Relaxed structures from a DFT study of Sr on Ga's site in GaAl3P4 (P-43m)

They can include metastable forms and reference structures, such as a clean host or a free molecule. Learned potentials proposed many of the starting structures, and made any amorphous part.

A periodic cell (Al18Ga5P24Sr, charge +3), relaxed in DD-RSH-CAM:
48
Lattice="-5.4726 -5.4726 5.4726 -5.4726 5.4726 5.4726 -5.4726 0 -10.9453" pbc="T T T"
P -6.802 1.333 -6.874
Al -8.104 -2.629 -5.508
Ga -5.423 0.001 -5.476
Al -8.129 2.657 -5.443
Sr -10.814 5.416 -5.363
P -6.802 -1.31 -4.085
P -9.578 1.375 -4.114
P -9.239 -3.745 -3.762
Al -5.474 -2.732 -2.755
Al -2.81 -0.046 -2.813
Al -8.204 0.026 -2.741
Al -10.9 2.657 -2.659
Al -5.48 2.732 -2.738
Al -10.985 -2.621 -2.644
P -4.112 -1.377 -1.389
P -6.853 1.39 -1.388
P -9.57 4.1 -1.382
P -6.817 -4.057 -1.344
P -9.551 -1.311 -1.339
P -12.328 1.333 -1.332
Ga -5.501 -0.013 -0.065
Al -8.209 -2.716 -0.002
Al -8.22 2.718 -0.015
Ga -10.922 0.006 0.059
P -9.583 -4.062 1.343
P -4.109 1.328 1.311
P -6.872 4.096 1.346
P -12.321 -1.373 1.366
P -6.863 -1.338 1.352
P -9.57 1.393 1.38
Al -5.551 2.655 2.629
Al -5.441 -2.669 2.663
Al -8.221 0.013 2.726
Al -13.588 -0.041 2.824
Al -2.825 0.048 2.795
P -3.811 3.777 3.763
P -7.081 -3.875 3.858
P -4.135 -1.384 4.134
P -9.608 -1.336 4.068
P -6.854 1.367 4.093
Al -8.308 2.654 5.41
Al -8.297 -2.668 5.486
Ga -10.98 -0.024 5.465
Ga -5.479 0.038 5.461
P -6.819 -1.385 6.793
P -9.626 1.327 6.849
P -7.164 3.785 7.136
Al -8.137 0.045 8.126

A periodic cell (Al18Ga5P24Sr, charge +2, net moment 3 μB), relaxed in DD-RSH-CAM with forces of up to 0.11 eV/Å left:
48
Lattice="-5.4726 -5.4726 5.4726 -5.4726 5.4726 5.4726 -5.4726 0 -10.9453" pbc="T T T"
P -6.789 1.32 -6.893
Al -8.136 -2.619 -5.52
Ga -5.412 0.019 -5.475
Al -8.115 2.646 -5.476
Sr -10.72 5.192 -5.239
P -6.815 -1.298 -4.107
P -9.594 1.396 -4.131
P -9.263 -3.756 -3.799
Al -5.481 -2.708 -2.755
Al -8.212 0.044 -2.75
Al -10.99 -2.617 -2.683
Al -2.738 0.053 -2.746
Al -10.93 2.644 -2.645
P -9.566 -1.305 -1.356
P -4.115 -1.339 -1.415
P -6.85 1.4 -1.397
P -9.58 4.107 -1.396
P -6.823 -4.047 -1.342
P -12.343 1.319 -1.318
Ga -5.505 -0.005 -0.056
Al -8.21 -2.692 0.005
Al -8.218 2.734 -0.022
Ga -10.925 0.006 0.06
P -9.568 -4.062 1.348
P -4.113 1.371 1.296
P -6.896 4.127 1.346
P -12.331 -1.374 1.358
P -6.849 -1.327 1.356
P -9.577 1.411 1.377
P -1.754 -1.719 1.701
Al -5.568 2.676 2.609
Al -10.939 -2.729 2.729
Al -5.533 -2.717 2.726
Al -8.224 0.017 2.72
Al -13.593 -0.017 2.813
Al -2.855 0.063 2.778
P -3.788 3.761 3.718
P -6.868 -4.067 4.07
P -4.155 -1.371 4.11
P -9.595 -1.335 4.08
P -6.86 1.387 4.092
Al -8.226 -2.722 5.4
Al -8.335 2.677 5.39
Ga -10.974 -0.021 5.459
Ga -5.489 0.032 5.456
P -6.844 -1.369 6.781
P -9.643 1.367 6.846
Al -8.157 0.06 8.102

A periodic cell (Al18Ga5P24Sr, charge +2, net moment 1 μB), relaxed in DD-RSH-CAM:
48
Lattice="-5.4726 -5.4726 5.4726 -5.4726 5.4726 5.4726 -5.4726 0 -10.9453" pbc="T T T"
P -6.792 1.321 -6.902
Al -8.133 -2.604 -5.523
Ga -5.416 0.021 -5.478
Al -8.11 2.646 -5.479
Sr -10.671 5.188 -5.196
P -6.806 -1.3 -4.1
P -9.59 1.405 -4.126
P -9.239 -3.725 -3.772
Al -5.466 -2.707 -2.755
Al -8.205 0.046 -2.752
Al -2.74 0.061 -2.751
Al -10.988 -2.604 -2.668
Al -10.938 2.646 -2.645
P -9.553 -1.297 -1.35
P -4.105 -1.336 -1.412
P -6.855 1.4 -1.389
P -9.584 4.106 -1.399
P -6.81 -4.042 -1.343
P -12.357 1.326 -1.323
Ga -5.508 -0.012 -0.053
Al -8.214 -2.703 0.003
Al -8.219 2.74 -0.019
Ga -10.935 0.007 0.05
P -4.102 1.361 1.281
P -6.893 4.128 1.349
P -9.577 -4.061 1.35
P -12.34 -1.367 1.36
P -6.866 -1.328 1.352
P -9.581 1.405 1.365
P -1.767 -1.724 1.698
Al -5.561 2.665 2.593
Al -10.951 -2.731 2.727
Al -5.56 -2.722 2.725
Al -8.231 0.02 2.717
Al -13.587 -0.015 2.826
Al -2.862 0.061 2.78
P -3.782 3.75 3.704
P -6.865 -4.086 4.084
P -4.17 -1.377 4.106
P -9.597 -1.343 4.068
P -6.862 1.394 4.084
Al -8.222 -2.722 5.39
Al -8.348 2.663 5.392
Ga -10.966 -0.029 5.458
Ga -5.489 0.045 5.453
P -6.836 -1.373 6.776
P -9.659 1.362 6.856
Al -8.156 0.059 8.094

A periodic cell (Al18Ga5P24Sr, atomic moments summing to 0.5 μB), relaxed in r2SCAN:
48
Lattice="-5.4726 -5.4726 5.4726 -5.4726 5.4726 5.4726 -5.4726 0 -10.9453" pbc="T T T"
P -6.853 1.313 -6.871
P -9.609 -1.414 -6.806
Al -8.099 -2.675 -5.473
Ga -5.448 0.006 -5.533
Al -8.213 2.692 -5.505
Sr -10.923 -5.029 -5.435
P -6.775 -1.314 -4.098
P -9.584 1.351 -4.111
P -9.181 -3.762 -3.694
Al -2.818 -0.047 -2.835
Al -5.474 2.727 -2.753
Al -13.661 -0.083 -2.744
Al -8.214 0.004 -2.75
Al -10.976 2.681 -2.725
Al -10.961 -2.669 -2.628
P -4.087 -1.397 -1.373
P -6.847 1.376 -1.395
P -9.575 4.057 -1.377
P -6.804 -4.084 -1.306
P -9.579 -1.301 -1.311
P -12.319 1.308 -1.342
Ga -5.457 0.013 -0.071
Al -8.209 -2.714 0.003
Al -8.213 2.707 0.003
Ga -10.963 0.012 0.069
P -9.614 -4.096 1.298
P -6.837 -1.301 1.311
P -4.103 1.317 1.338
P -12.332 -1.4 1.369
P -9.574 1.365 1.397
P -6.847 4.062 1.368
Al -5.476 -2.679 2.639
Al -2.771 -0.086 2.735
Al -10.938 2.734 2.748
Al -5.452 2.687 2.721
Al -13.591 -0.056 2.839
Al -8.203 -0.002 2.752
P -7.198 -3.806 3.734
P -4.022 3.971 4.008
P -9.646 -1.319 4.097
P -6.838 1.352 4.11
Al -8.311 -2.686 5.454
Ga -10.97 0.004 5.522
Ga -5.476 -0.017 5.475
Al -8.218 2.688 5.5
P -6.818 -1.418 6.806
P -9.581 1.317 6.868
P -6.937 3.962 6.936
